DFT results

Formula, Symmetry, Case, Method, Result
Zr8Ga4CN3, P-3m1, "neutral N vacancy (site 2 of 2), 48-atom cell", GGA-PBEsol, DOS near E_F (about ±0.4 eV) 0.430 states/eV per atom
Ba₃Ga₂Si₂, "C2/m, no. 12", "In-on-Si substitution, 1 in 10", r²SCAN, lattice parameter a 6.665 Å; lattice parameter b 19.93 Å; unit cell dimension c 4.306 Å; avg. dopant–NN distance (2 neighbors) 2.709 Å; change in cell volume per atom 1.933 %